crystal  space group  system  functional  remark  electron affinity [eV]  measured
MgZnSe2  R-3m  (10-10) surface, 5.5 Å film  r2SCAN+rVV10  -  3.96  -
WSSe  P3m1  nanosheet, layer count 2  r2SCAN+D3(BJ)  -  3.43  -
BaSrPI(11-20) surface  R3m  6.9 Å thick  DFT-LDA  -  2.68  -
InS  P-6m2  sheet, 2 layers  DFT-LDA  -  5.04  -
CaH$_{2}$O$_{2}$  P-3m1  nanosheet, number of layers: 1  DFT-LDA  -  0.67  -
InGaAlSb$_{3}$(11-20) surface  P3m1  8.9 Å thick  HSE06 hybrid DFT  -  3.78  -
alpha-quartz GeO$_{2}$(0001) surface  P3$_{2}$21  9.5 Å thick  PBE0@PBE  -  4.03  -
Al$_{2}$SeS  P6$_{3}$mc  nanosheet, layer count 2  r2SCAN+D4  -  4.08  -
6H-ZnS(10-10) surface  -  7.6 Å thick  HSE06@PBE  -  3.73  ZnS (zincblende, F-43m): electron affinity = 3.9 eV
MgZnO$_{2}$(11-20) surface  P3m1  6.6 Å thick  PW91  -  3.52  -
PbHgTe$_{2}$  R3m  nanosheet, layer count 2  PW91  -  4.71  -
CdSnO$_{3}$(100) surface  C2/m  5.8 Å thick  r2SCAN meta-GGA  -  5.91  -
In$_{2}$Al$_{2}$BAs$_{5}$(010) surface  Cm  7.9 Å thick  HSE06@PBE  -  4.03  -
YSc$_{2}$N$_{3}$(010) surface  Immm  9.3 Å thick  GGA-PBE  -  3.18  -
W$_{3}$S$_{5}$Se  Cm  nanosheet, number of layers: 1  PBE+D3(BJ)  doubtful  3.54  -
WMoS$_{4}$  C2/m  nanosheet, layer count 2  DFT-LDA  -  4.40  -
TlTaS3  Pnma  (010) surface, 6.9 Å film  r2SCAN meta-GGA  -  3.97  -
Pb$_{2}$ZrTiO$_{6}$(010) surface  Amm2  8.0 Å thick  GGA-PBE  -  2.56  -
PbSe  -  nanosheet  LAK  doubtful  4.67  -
NaLaO2  I41/amd  (001) surface, 5.7 Å film  GGA-PBEsol  -  1.20  -
In$_{2}$GaPAs$_{2}$(100) surface  Imm2  4.2 Å thick  GGA-PBE  -  3.61  -
GaAlNP  P3m1  (11-20) surface, 5.3 Å film  GGA-PBEsol  -  4.42  -
HgCd$_{2}$S$_{2}$Se(11-20) surface  P3m1  4.2 Å thick  HSEsol  -  3.69  -
GaBSb$_{2}$(11-20) surface  R3m  4.0 Å thick  r2SCAN meta-GGA  -  4.10  -
SnGeSb$_{4}$Te$_{8}$  C2/m  nanosheet, number of layers: 1  rev-vdW-DF2  -  4.38  -
In2AlSb3  I-4m2  (100) surface, 4.5 Å film  PBEsol+D3(BJ)  -  3.63  -
Janus SnSSe  P3m1  nanosheet, number of layers: 1  r2SCAN+rVV10  doubtful  5.36  -
HfZrSnS$_{6}$  -  nanosheet  optB88-vdW  -  5.76  -
Ag$_{2}$ZnSnO$_{4}$(010) surface  C2/m  8.0 Å thick  HSE06 hybrid DFT  doubtful: the step to a band edge, which was taken from another method's bands, may not hold here  4.96  -
PbAs$_{2}$O$_{6}$(11-20) surface  P-31m  5.0 Å thick  GGA-PBEsol  -  3.60  -
zinc-blende GaAs  F-43m  (110) surface, 12.1 Å film  r2SCAN meta-GGA  -  3.97  electron affinity = 4.07 eV (single crystal, (110) face, photoelectric threshold minus gap)
antifluorite Li2Se  Fm-3m  (111) surface, 10.3 Å film  DFT-LDA  -  1.58  -